Calculated properties

## Al3 Ga3 In1 Sb7 in R3m
PBEsol results
remark: doubtful: the gap is so narrow that the bands may be crossed or inverted
theoretical Eg (direct): 0.038 eV